| Crystal | System | Method | r_max(O–C), adsorbate-internal bonds [Å] | Longest C-C bond length in the adsorbate [Å] | r_max(C–F), adsorbate-internal bonds [Å] |
|---|---|---|---|---|---|
| Al(hfac)I adsorbed on Al/Cu-terminated θ-CuAl2(101) | hfac: hexafluoroacetylacetonate | rev-vdW-DF2 | 1.45 | 1.53 | 1.36 |